Simulation summary

| Compound | Symmetry | Method | Result |
|---|---|---|---|
| NaAl(PO4)F | C2/c | r²SCAN | rms displacement at 298 K (F, a) 0.091 Å; rms displacement at 298 K (F, b) 0.071 Å; rms displacement at 298 K (F, c) 0.062 Å |
| defect chalcopyrite cadmium thioaluminate | - | r²SCAN | rms displacement at 298 K (Cd, c) 0.135 Å; rms displacement at 298 K (Cd, perpendicular to c) 0.113 Å; rms displacement at 298 K (Al, c) 0.098 Å; rms displacement at 298 K (Al, perpendicular to c) 0.100 Å; rms displacement at 298 K (S, c) 0.108 Å; rms displacement at 298 K (S, perpendicular to c) 0.104 Å |